aniline adsorbed on GaN(10-10), with one F on each top Ga and one H on each top N, coverage 1.01 per nm², intact by r2SCAN+rVV10 => deformation energy of the surface 0.15 eV, deformation energy of the adsorbate 0.02 eV, interaction energy of the deformed adsorbate and surface -1.13 eV, nonlocal dispersion term of the adsorption energy -0.39 eV
ZrCp(NMe2)3 adsorbed on bare hexagonal La2O3(0001), coverage 0.83 per nm², intact by r2SCAN+rVV10 => deformation energy of the surface 0.60 eV, deformation energy of the adsorbate 1.55 eV, interaction energy of the deformed adsorbate and surface -4.49 eV, nonlocal dispersion term of the adsorption energy -1.07 eV